Calculated properties

amorphous Al2O3 on amorphous In3GaZn2O8, O atom (bonded to 1 H at 0.98 Å, 1 Zn at 1.97 Å and 1 In at 2.14 Å; bonded to the added H; 1.7 Å into the amorphous In3GaZn2O8 from the interface) at an O vacancy with added 2 H (charge +2; 2.0 Å into the amorphous In3GaZn2O8 from the interface) in a stack
functional: HSE06 ΔSCF
remark: atoms' shifts narrowly missed their lab check; one small model of the interface; includes a wider rearrangement of the stack; the passivant doesn't stay bonded at the defect
core-level O 1s binding-energy shift (relative to the mean line inside the amorphous In3GaZn2O8 without the defect): 1.40 eV

diffusion of the Si self-interstitial along the coincidence interface of Si-terminated CoSi2(111) with N-terminated WC-type TaN(0001), periodic interface cell with 7:12 surface cells, 10.9° between the lattices, TaN strain -2.2% × -2.2%
functional: GGA-PBEsol
remark: the same calculation in r2SCAN missed its lab check; an idealized interface; the defect's lowest form includes an antisite, and might come apart; a lower structure may exist; the clean interface may be only metastable
segregation energy from the same defect in bulk CoSi2 (negative if bound): -2.07 eV